Calculated properties

PBEsol (partly with r²SCAN force constants) + T-matrix and Boltzmann transport predicts that Ge on Zn's site in ZnInGaO4 (space group R3m) (ordered model, charge +2, no free-carrier scattering, 1e20 defects/cm³) (remark: the same calculation in r2SCAN missed its lab check on dopants that give free carriers; the defect's scattering is probably a little low; the real, disordered material conducts heat much less well) has a mean phonon-defect scattering rate (1 THz) of 0.46 ns⁻¹ and a mean phonon-defect scattering rate (1.5 THz) of 3.8 ns⁻¹.
HSE06 (partly with r²SCAN force constants) + T-matrix and Boltzmann transport predicts that the N interstitial in beta-gallium sesquioxide (space group No. 12) (neutral, 1 unpaired electron, 1e20 defects/cm³) (remark: the same calculation in r2SCAN missed its lab check; leaves out scattering by the defect's spin or reorientation) has a mean phonon-defect scattering rate (1.5 THz) of 1.4 ns⁻¹, a mean phonon-defect scattering rate (2 THz) of 5.6 ns⁻¹, a mean phonon-defect scattering rate (3 THz) of 41 ns⁻¹, a mean phonon-defect scattering rate (4 THz) of 69 ns⁻¹ and a mean phonon-defect scattering rate (6 THz) of 66 ns⁻¹.
HSE06 (partly with r²SCAN force constants) + T-matrix and Boltzmann transport predicts that In incorporated on the C sublattice in 3C-carborundum (space group No. 216) (charge +1, 2 unpaired electrons, no free-carrier scattering, 1e20 defects/cm³) (remark: the same calculation in r2SCAN missed its lab check on dopants that give free carriers; the defect's scattering is probably a little low; leaves out scattering by the defect's spin or reorientation; rough, as its electronic state depends on the k-points) has a mean phonon-defect scattering rate (2 THz) of 5.5 ns⁻¹, a mean phonon-defect scattering rate (3 THz) of 550 ns⁻¹, a mean phonon-defect scattering rate (4 THz) of 140 ns⁻¹, a mean phonon-defect scattering rate (6 THz) of 260 ns⁻¹, a mean phonon-defect scattering rate (8 THz) of 220 ns⁻¹ and a mean phonon-defect scattering rate (12 THz) of 160 ns⁻¹.
HSE06 (partly with r²SCAN force constants) + T-matrix and Boltzmann transport predicts that H incorporated on the P sublattice in zinc blende boron monophosphide (charge +2, H relaxed off the site, no free-carrier scattering, 1e20 defects/cm³) (remark: the same calculation in r2SCAN missed its lab check on dopants that give free carriers; from a small supercell, whose images affect the defect strongly) has a mean phonon-defect scattering rate (1.5 THz) of 0.40 ns⁻¹, a mean phonon-defect scattering rate (2 THz) of 1.3 ns⁻¹, a mean phonon-defect scattering rate (3 THz) of 6.7 ns⁻¹, a mean phonon-defect scattering rate (4 THz) of 23 ns⁻¹, a mean phonon-defect scattering rate (6 THz) of 150 ns⁻¹ and a mean phonon-defect scattering rate (8 THz) of 210 ns⁻¹.
r²SCAN + T-matrix and Boltzmann transport predicts that C incorporated on the O sublattice in sapphire (aluminum(III) oxide) (neutral, 2 unpaired electrons, 1e20 defects/cm³) (remark: this method missed its lab check; leaves out scattering by the defect's spin or reorientation) has a mean phonon-defect scattering rate (2 THz) of 0.11 ns⁻¹, a mean phonon-defect scattering rate (3 THz) of 0.63 ns⁻¹, a mean phonon-defect scattering rate (4 THz) of 2.1 ns⁻¹, a mean phonon-defect scattering rate (6 THz) of 15 ns⁻¹, a mean phonon-defect scattering rate (8 THz) of 57 ns⁻¹ and a mean phonon-defect scattering rate (12 THz) of 78 ns⁻¹.
r²SCAN + T-matrix and Boltzmann transport gives a substitutional La dopant in diamond (carbon) (neutral, 1 unpaired electron, 1e20 defects/cm³) (remark: this method missed its lab check; leaves out scattering by the defect's spin or reorientation; rough, as its electronic state depends on the k-points; the force constants are rough) a mean phonon-defect scattering rate (4 THz) of 200 ns⁻¹, a mean phonon-defect scattering rate (6 THz) of 510 ns⁻¹, a mean phonon-defect scattering rate (8 THz) of 71 ns⁻¹, a mean phonon-defect scattering rate (12 THz) of 83 ns⁻¹, a mean phonon-defect scattering rate (16 THz) of 160 ns⁻¹ and a mean phonon-defect scattering rate (24 THz) of 170 ns⁻¹.
PBEsol (partly with r²SCAN force constants) + T-matrix and Boltzmann transport predicts that the Na interstitial in bixbyite diindium trioxide (charge +1, no free-carrier scattering, 1e20 defects/cm³) (remark: the same calculation in r2SCAN missed its lab check on dopants that give free carriers; the defect's scattering is probably a little low) has a mean phonon-defect scattering rate (0.5 THz) of 0.014 ns⁻¹, a mean phonon-defect scattering rate (1 THz) of 0.28 ns⁻¹, a mean phonon-defect scattering rate (1.5 THz) of 1.8 ns⁻¹, a mean phonon-defect scattering rate (2 THz) of 7.5 ns⁻¹, a mean phonon-defect scattering rate (3 THz) of 63 ns⁻¹ and a mean phonon-defect scattering rate (4 THz) of 70 ns⁻¹.
HSE06 (partly with r²SCAN force constants) + T-matrix and Boltzmann transport gives the Fe interstitial in cubic boron monoarsenide (charge +1, 3 unpaired electrons, no free-carrier scattering, 1e20 defects/cm³) (remark: the same calculation in r2SCAN missed its lab check on dopants that give free carriers; leaves out scattering by the defect's spin or reorientation; rough, as its electronic state depends on the k-points) a mean phonon-defect scattering rate (1.5 THz) of 0.39 ns⁻¹, a mean phonon-defect scattering rate (2 THz) of 1.5 ns⁻¹, a mean phonon-defect scattering rate (3 THz) of 14 ns⁻¹, a mean phonon-defect scattering rate (4 THz) of 110 ns⁻¹, a mean phonon-defect scattering rate (6 THz) of 88 ns⁻¹ and a mean phonon-defect scattering rate (8 THz) of 70 ns⁻¹.